Computed values

* perovskite SrTiO3 with 6 Ba for Sr in 8 formula units, one quasi-random cell, stress-free, space group Cm, pseudocubic axes a ≤ b ≤ c: LDA (remark: the same calculation in PBEsol on the r2SCAN+rVV10 structure missed its lab check) ε<sub>∞</sub>,aa 6.40, ε<sub>∞</sub> along b 6.31, cc component of the high-frequency dielectric tensor ε<sub>∞</sub> 6.31
* the reaction IrH(CO)3* → IrH(CO)2* + CO* on Ir(111): harmonic transition-state theory on optB88-vdW//rev-vdW-DF2 (remark: the same calculation in rev-vdW-DF2 missed its lab check on barriers) lg(k<sub>fwd</sub>/s⁻¹) at 200 °C 12.8, lg(k<sub>fwd</sub>/s⁻¹) at 300 °C 12.8, lg(k<sub>fwd</sub>/s⁻¹) at 400 °C 12.8, log10 of the reverse rate constant in s⁻¹ at 300 °C, per site at unit coverages 8.0